First-principles data

Formula	Case	Theory	Remark	Hydrogen-aluminum distance in the transition-state geometry, for the bond that forms [angstrom]	Aluminum-fluorine distance in the transition-state geometry, for the bond that forms [angstrom]	Aluminum-hydrogen distance in the transition-state geometry, for the bond that breaks [angstrom]	Fluorine-aluminum distance in the transition-state geometry, for the bond that breaks [angstrom]	Minimum possible magnitude of the TS imaginary frequency [cm-1]
amorphous AlF3 (a-AlF3)	ligand transfer F* + AlH(CH3)2 → H* + AlF(CH3)2, which hands H to a top Al atom (originally bonded to 5 F), simulation cell with a 1.39 nm² cross-section parallel to the surface	r2SCAN+rVV10	one site of one small amorphous model	1.61	1.76	2.46	1.93	128